[WC] WAl in P6_3/mmc: electronic density of states near the Fermi level (within about 0.2 eV) = 0.591 states/eV per atom, mean carrier speed at the Fermi energy = 6.306 10⁵ m/s
[HSE12s] Mo3Cu2 in I4/mmm: electronic density of states near the Fermi level (within about 0.2 eV) = 0.662 states/eV per atom
[DFT-r2SCAN] Ti3TaNi2 in Fmm2, on the lattice of Zr3TaNi2: electronic density of states near the Fermi level (within about 0.2 eV) = 1.362 states/eV per atom, direction-averaged Drude plasma frequency = 1.930 eV, product of resistivity and electron mean free path, averaged over directions = 21.08 10⁻¹⁶ Ω m²
[DFT-r2SCAN] Mo3Nb3Pt2 in R32 (remark: doubtful: the average over energy may be far from the value at the Fermi level itself, and can even change the other way): electronic density of states near the Fermi level (within about 0.2 eV) = 1.088 states/eV per atom
[DFT-PBEsol] Mg4Zn3In in P4/mmm: electronic density of states near the Fermi level (within about 0.2 eV) = 0.333 states/eV per atom
[DFT-PBEsol] BaAuSn in P6_3/mmc, +0.75% biaxial strain in the (11-20) plane: electronic density of states near the Fermi level (within about 0.2 eV) = 1.070 states/eV per atom, strain energy = 0.585 meV per atom, mean in-plane stress σ∥ (positive = tensile) = 0.402 GPa
[PBEsol+SOC] SnVS3Se in P3m1: electronic density of states near the Fermi level (within about 0.2 eV) = 0.537 states/eV per atom, highest spin magnetic moment among all atomic sites = 0.571 μB, largest orbital moment magnitude on any atom = 0.021 μB
[HSE12s] Pt3Ag2Cu in P-3m1, -2% uniaxial strain along [11-20]: electronic density of states near the Fermi level (within about 0.2 eV) = 0.304 states/eV per atom, strain energy = 5.045 meV per atom, longitudinal stress in uniaxial tension (+) or compression (−) = -5.572 GPa
[TM] ZrPd2Cd in Fm-3m, on the lattice of ZrPd2In: electronic density of states near the Fermi level (within about 0.2 eV) = 0.662 states/eV per atom, mean carrier speed at the Fermi energy = 4.867 10⁵ m/s
[DFT-PBEsol] tetragonal SrCuO2, -0.8% biaxial strain in the (001) plane: electronic density of states near the Fermi level (within about 0.2 eV) = 0.173 states/eV per atom, mean carrier speed at the Fermi energy = 6.884 10⁵ m/s, strain energy = 2.125 meV per atom, mean in-plane stress σ∥ (positive = tensile) = -3.067 GPa
[DFT-PBEsol] TiPdCuIn in F-43m: electronic density of states near the Fermi level (within about 0.2 eV) = 0.506 states/eV per atom, mean carrier speed at the Fermi energy = 3.337 10⁵ m/s, G_VRH = 36.31 GPa, Hill Young's modulus EH = 100.8 GPa, elastic stiffness constant C11 = 162.6 GPa, elastic stiffness constant C12 = 143.8 GPa
[HSE03] PdNiAuIn in Pmmm, -1% biaxial strain in the (001) plane: electronic density of states near the Fermi level (within about 0.2 eV) = 0.193 states/eV per atom, strain energy = 1.904 meV per atom, mean in-plane stress σ∥ (positive = tensile) = -2.105 GPa
[SOGGA] YScAl4 in F-43m: electronic density of states near the Fermi level (within about 0.2 eV) = 0.637 states/eV per atom, G_VRH = 69.60 GPa, Hill Young's modulus EH = 165.8 GPa, elastic stiffness constant C11 = 189.6 GPa, elastic stiffness constant C12 = 39.52 GPa, elastic stiffness constant C44 = 66.21 GPa
[GAM] TiMo3B4 in Pmm2: electronic density of states near the Fermi level (within about 0.2 eV) = 0.375 states/eV per atom
[DFT-r2SCAN] ZrAgGa2 in P4/mmm: electronic density of states near the Fermi level (within about 0.2 eV) = 0.330 states/eV per atom
[DFT-HSE06] lithium metal in Im-3m, +1.2% uniaxial strain along [001]: electronic density of states near the Fermi level (within about 0.2 eV) = 0.400 states/eV per atom, mean carrier speed at the Fermi energy = 10.15 10⁵ m/s, strain energy = -0.118 meV per atom, longitudinal stress in uniaxial tension (+) or compression (−) = -0.033 GPa
[DFT-PBEsol] Ir2PdGa3 in P4/mmm: electronic density of states near the Fermi level (within about 0.2 eV) = 0.245 states/eV per atom, G_VRH = 60.99 GPa, Hill Young's modulus EH = 166.7 GPa, elastic stiffness constant C11 = 356.5 GPa, elastic stiffness constant C12 = 106.4 GPa, elastic stiffness constant C13 = 177.5 GPa
[DFT-HSE06] TiNbRu3Al in Amm2: electronic density of states near the Fermi level (within about 0.2 eV) = 0.117 states/eV per atom
[AM05] Au2NiIn in I4/mmm, on the lattice of Au2AgIn: electronic density of states near the Fermi level (within about 0.2 eV) = 0.588 states/eV per atom, mean carrier speed at the Fermi energy = 6.706 10⁵ m/s, highest spin magnetic moment among all atomic sites = 0.000 μB
[PBEsol+D3(BJ)] tin carbide in Imm2: electronic density of states near the Fermi level (within about 0.2 eV) = 0.229 states/eV per atom
[DFT-PBEsol] MnRh2Al3 in P4/mmm, +1.5% biaxial strain in the (001) plane: electronic density of states near the Fermi level (within about 0.2 eV) = 0.473 states/eV per atom, degree of spin polarisation around EF = -65.01 %, highest spin magnetic moment among all atomic sites = 1.668 μB, strain energy = 5.781 meV per atom, mean in-plane stress σ∥ (positive = tensile) = 4.482 GPa
[HISS] TiCu2 in P4/nmm: electronic density of states near the Fermi level (within about 0.2 eV) = 0.427 states/eV per atom
[DFT-HSE06] ordered Cu2Te0.5Se2.5 in I4/m: electronic density of states near the Fermi level (within about 0.2 eV) = 0.450 states/eV per atom
[DFT-r2SCAN] HfTa2MoO6 in R3 (remark: doubtful: two programs disagree under PBEsol): electronic density of states near the Fermi level (within about 0.2 eV) = 0.120 states/eV per atom, highest spin magnetic moment among all atomic sites = 0.702 μB